Calculated properties

monoclinic ordered MgSe0.5Te0.5 (Cm), antimony-for-selenium substitution (Sb_Se) (site 2 of 2), on 1 of 12 sublattice sites | r2SCAN+rVV10 (remark: doubtful: it includes the strain energy of another functional's geometry) | substitution energy 3.31 eV
Ti2Sn (Pnma), (001) surface, 17.1 Å film | SG4 | density of states within about 0.2 eV of the Fermi level 1.174 states/eV per atom